Simulation summary

Calculations on GeSSe<sub>3</sub>Sn (No. 11) (+4.5% equibiaxial strain in (100)) with B1WC (remark: doubtful) yield a calculated direct gap E<sub>g</sub>,dir of 1.002 eV.

With r2SCAN, we obtain for wurtzite PoZn (+1% equibiaxial strain in (0001)) a ΔE vs. the undeformed cell of 1.730 meV atom⁻¹ and a ⟨σ<sub>∥</sub>⟩ (tension positive) of 0.862 GPa.

Calculations on Zr6FeIn5 (Immm) with PBEsol yield a v<sub>L</sub> (polycrystal) of 4.572 km/s, a transverse sound velocity v<sub>t</sub> of the polycrystalline aggregate of 2.403 km/s and an elastic-constant Debye temperature T<sub>D</sub> of 292.9 K.

Calculations on Ga<sub>3</sub>InP<sub>4</sub> (No. 156) with GFN1-xTB (tight binding) yield a mean atomic volume of 23.2 Å^3/atom.